Computed values

a-InGaZnO (In:Ga:Zn = 1:1:2), Ga atom (bonded to 4 O; 3.86 Å from the defect) at interstitial H (charge -1; as H on metal; nearest metals Zn at 1.7 Å, In at 2.1 Å, Zn at 2.3 Å, Ga at 2.6 Å and In at 3.2 Å)
functional: DFT (r2SCAN)
remark: not checked against measurements; a learned potential made the glass; usually not the lowest form at this charge; without the cell's charged background, about 0.2 eV higher per unit of positive charge; with the core hole its sign may differ
initial-state gallium 1s core-electron binding energy minus its mean value in the film without defects: -0.06 eV
Ga 1s binding energy shift in the initial-state approximation, relative to the same atom without the defect: -0.01 eV